First-principles data

Within r2SCAN meta-GGA, RbTi2NbBi4 (space group C2/m) is found to have a transport spin polarization (negative if minority spins dominate) of 0.0 %, a minimum directional plasma frequency of 0.33 eV, a maximum plasma frequency over all directions of 2.86 eV, a product of bulk resistivity and electron mean free path of 41.2 10⁻¹⁶ Ω m², a ρλ along the best axis of 24.5 10⁻¹⁶ Ω m² and an rms Fermi velocity of 3.57 10⁵ m/s.
Within r2SCAN meta-GGA, ZrGaAl2 (space group I4/mmm) is found to have a V/N of 17 Å³ per atom.
CaCuICl2 (space group P-3m1) was studied in r2SCAN+rVV10, where its electron density-of-states effective mass equals 1.31 m₀, its minimum directional electron effective mass equals 0.71 m₀, its effective electron mass mn* in the direction of largest mass equals 3.30 m₀, its interband spacing to the next-higher band at the electron band edge equals 0.85 eV, its DOS effective mass md* for holes equals 3.77 m₀ and its hole effective mass in the lightest direction equals 1.63 m₀.
Within r2SCAN+rVV10, LiBeF3 (space group C2/c) is found to have a static εr of 6.